crystal  system  functional  remark  result
β-Si3N4(0001) with 6.0 OH and 6.0 NH per nm²  N atom (in C16H40N4Ta, which has no bond to the surface; bonded to 2 C and Ta; one of 2 alike) of reacted Ta(NtBu)(NEt2)3 (turned into C16H40N4Ta (with H from the slab, with no bond to the surface)), coverage 0.67 per nm²  r²SCAN ΔSCF on r²SCAN+rVV10 geometries  not checked against measurements; the surface is metastable, as it has a lower form; other products may be lower  N 1s core-level shift relative to N bonded to 2 C and Ta in gas-phase Ta(NtBu)(NEt2)3 1.13 eV; initial-state part of the N 1s shift (relative to N bonded to 2 C and Ta in gaseous Ta(NtBu)(NEt2)3) 1.86 eV; final-state (screening) part of the N 1s shift (relative to N bonded to 2 C and Ta in gaseous Ta(NtBu)(NEt2)3) -0.73 eV
bare (0001) surface of α-Al2O3  N atom (bonded to 2 C and Ta, and to Al of the surface; N-C 1.48 to 1.49 Å, N-Ta 2.44 Å, N-surface Al 1.94 Å) of intact adsorbed Ta(NMe2)5, adsorbed at an areal density of 0.73/nm²  r²SCAN ΔSCF on r²SCAN+rVV10 geometries  not checked against measurements; partly dissociated, with a bond stretched by over 18%; at best metastable, as a reacted form is lower  N 1s BE shift, ref. N bonded to 2 C and Ta in gaseous Ta(NMe2)5, averaged over 5 such atoms 0.54 eV; initial-state effect on the N 1s CLBE shift, referenced to N bonded to 2 C and Ta in Ta(NMe2)5 vapor, mean over 5 such atoms 1.18 eV; final-state (screening) part of the N 1s shift relative to N bonded to 2 C and Ta in gaseous Ta(NMe2)5, a mean over 5 such atoms -0.64 eV
clean Ti(0001)  N atom (in C4H10NSi; bonded to 2 C and Si) of reacted SiMe2(NMe2)2 (split into C4H10NSi (on Ti), 2 × H (on Ti) and C2H6N (on Ti)), adsorbed at an areal density of 0.84/nm²  r²SCAN ΔSCF on r²SCAN+rVV10 geometries  not checked against measurements; other products may be lower; the hole is probably overscreened in this small cell  work-function-corrected N 1s BE shift (adsorbate-free surface Φ added) relative to N bonded to 2 C and Si in gas-phase Me2Si(NMe2)2 -0.22 eV; final-state (screening) part of the N 1s shift (relative to N bonded to 2 C and Si in gaseous SiMe2(NMe2)2, after adding the adsorbate-free surface's work function) -2.02 eV
bare Cu(111)  N atom (bonded to 2 C and Ti; N-C 1.45 to 1.46 Å, N-Ti 1.91 Å) of intact adsorbed Ti(NMe2)4, coverage 0.67 per nm²  RPBE ΔSCF on r²SCAN+rVV10 geometries  not checked against measurements  N 1s BE shift vs. N bonded to 2 C and Ti in Ti(NMe2)4(g) (adsorbate-free surface WF added) 0.02 eV
clean Cu2O(111) surface  N atom (in C6H16NSi; bonded to 2 C and Si, and to Cu of the surface) of reacted SiH3(NiPr2) (split into C6H16NSi (on Cu and O) and H (on Cu)), adsorbed at an areal density of 0.81/nm²  PBEsol ΔSCF on r²SCAN+rVV10 geometries  not checked against measurements; another termination may be more stable; the surface is metastable, as it has a lower form; includes a rearrangement of the slab; other products may be lower  ΔEB(N 1s) relative to gaseous SiH3(NiPr2) (reference N bound to 2 C and Si) 0.91 eV
clean (001) face of TiSi2 in the C54 structure  N atom (bonded to 2 C and Ta; N-C 1.45 Å, N-Ta 1.98 Å) of intact adsorbed Ta(NMe2)5, adsorbed at an areal density of 0.64/nm²  r²SCAN ΔSCF on r²SCAN+rVV10 geometries  not checked against measurements; the thin slab distorts; the surface is metastable, as it has a lower form; at best metastable, as a reacted form is lower; the hole is probably overscreened in this small cell; a charge-transfer final state, so the main line may lie higher  core-level N 1s binding-energy shift (relative to N bonded to 2 C and Ta in gaseous Ta(NMe2)5, 1.45, 1.45 and 1.98 Å from its heavy neighbours, after adding the adsorbate-free surface's work function) -0.12 eV; final-state (screening) part of the N 1s shift (relative to N bonded to 2 C and Ta in gaseous Ta(NMe2)5, 1.45, 1.45 and 1.98 Å from its heavy neighbours, after adding the adsorbate-free surface's work function) -1.08 eV
bare anatase TiO2(101)  N atom (bonded to H, N and C; donating an H bond to O) of intact adsorbed benzotriazole, coverage 0.86 per nm²  PBEsol ΔSCF on r²SCAN+rVV10 geometries  not checked against measurements  core-level N 1s binding-energy shift (relative to N bonded to H, C and N in gaseous benzotriazole) -0.74 eV
Si(100)-(2×1):F with F–Si–Si–F dimers  N atom (in C2H6N; bonded to 2 C, and to Si of the surface) of reacted Sn(NMe2)4 (split into C6H18FN3Sn (with F from the slab, with no bond to the surface) and C2H6N (on Si)), adsorbed at an areal density of 0.85/nm²  r²SCAN ΔSCF on r²SCAN+rVV10 geometries  not checked against measurements; other products may be lower  N 1s binding energy shift with respect to N bound to 2 C and one Sn in gas-phase TDMASn 0.64 eV; initial-state N 1s CLS (ref.: N bonded to 2 C and Sn in gas-phase Sn(NMe2)4) 1.96 eV; final-state (screening) part of the N 1s shift relative to N bonded to 2 C and Sn in gaseous Sn(NMe2)4 -1.32 eV
hexagonal GaN  complex of a substitutional Sc impurity at the Ga site and a substitutional Ca impurity at the Ga site (Sc_Ga–Ca_Ga), charge -1, atom: N with 2 Ga at 1.89 Å, 1 Sc at 2.00 Å and 1 Ca at 2.23 Å, 2.0 Å from the defect  PBEsol ΔSCF on r²SCAN geometries  such values missed their lab check  N 1s core-level shift relative to the perfect crystal -1.52 eV
fluorinated monoclinic HfO2(-111) with a surface F density of 18.3 × 10¹⁴ cm⁻²  N atom (bonded to 2 C and Zr; one of 2 alike) of intact adsorbed Zr(NMe2)4, adsorbed at an areal density of 0.76/nm²  HSE06 ΔSCF on r²SCAN+rVV10 geometries  not checked against measurements; the surface is metastable, as it has a lower form; a bond of the surface opens  N 1s binding energy shift with respect to N bound to 2 C and one Zr in gas-phase TDMAZr 1.61 eV
Si3N4 on polar Al0.25Ga0.75N surfaces  N atom (bonded to 2 Al at 1.84 to 1.94 Å and 2 Ga at 1.90 to 1.91 Å; 4.6 Å from the defect's centre; 1.3 Å into the Al0.25Ga0.75N from the interface at the N face (000-1) of Al0.25Ga0.75N) at an N vacancy (charge +3; 5.8 Å into the Al0.25Ga0.75N from the interface at the N face (000-1) of Al0.25Ga0.75N) in a stack  r²SCAN ΔSCF on HSE06 geometries  atoms' shifts narrowly missed their lab check; one small model of the interface  N 1s core-level shift relative to the mean binding energy inside defect-free Al0.25Ga0.75N 0.71 eV
clean TiN(100) surface  N atom (in C9H24N3Zr; bonded to 2 C and Zr, and to Ti of the surface; one of 2 alike) of the adsorbed product of the step Zr(NEtMe)4 → Zr(NEtMe)3* + NEtMe*, adsorbed at an areal density of 0.86/nm²  r²SCAN ΔSCF on r²SCAN+rVV10 geometries  not checked against measurements; the product may have lower forms; the hole is probably overscreened in this small cell  core-level N 1s binding-energy shift (relative to N bonded to 2 C and Zr in gaseous Zr(NEtMe)4, after adding the adsorbate-free surface's work function) -0.86 eV; final-state (screening) part of the N 1s shift (relative to N bonded to 2 C and Zr in gaseous Zr(NEtMe)4, after adding the adsorbate-free surface's work function) -1.86 eV
α-cristobalite SiO2(101) with 2.4 OSiMe3 and 2.4 OH per nm²  N atom (in a molecule with no bond to the surface; bonded to 2 C and Zr; one of 4 alike) of intact adsorbed Zr(NEtMe)4, coverage 0.61 per nm²  HSE06 ΔSCF on r²SCAN+rVV10 geometries  not checked against measurements; one of several forms of this termination  ΔEB(N 1s) relative to N bound to 2 C and Zr in TEMAZr vapor -0.78 eV
monoclinic HfO2(001) between TaN(001) electrodes  N atom (bonded to 5 Ta at 2.02 to 2.46 Å; 3.5 Å from the defect's centre; in the electrode's outer plane) at Al on Hf's site (3.2 Å into the monoclinic HfO2(001) from the electrode's outer plane) in a stack  PBEsol ΔSCF on r²SCAN geometries  atoms' shifts narrowly missed their lab check; one small model of the interface; the stack has a lower, rebuilt form; includes a wider rearrangement of the stack; atoms move off their sites  N 1s core-level shift (CLS) referenced to the same atom in the defect-free cell -0.47 eV; ΔEB^initial(N 1s) vs. the same atom without the defect -0.41 eV; final-state contribution to the N 1s core-level shift relative to the same atom without the defect -0.06 eV
bare AlN(10-10)  N atom (bonded to 2 C and Hf) of adsorbed HfCp(NMe2)3 (with a ligand detached from its metal), coverage 0.59 per nm²  r²SCAN ΔSCF on r²SCAN+rVV10 geometries  its lab check passed, but had no case like this; partly dissociated, with a bond stretched by over 18%; at best metastable, as a reacted form is lower  N 1s binding energy shift relative to the substrate peak 1.96 eV; N 1s initial-state shift vs. the substrate line 1.55 eV; N 1s core-level shift from the substrate line (final-state part only) 0.41 eV
zircon-type ZrSiO4  complex of a substitutional N impurity at the O site and a substitutional N impurity at the O site (N_O–N_O), charge 0, atom: N with 1 N at 1.52 Å, 1 Si at 1.74 Å and 2 Zr at 2.24 to 2.27 Å, part of the defect  PBEsol ΔSCF on r²SCAN geometries  such values missed their lab check  N 1s core-level shift with respect to N_O in the -1 charge state 2.72 eV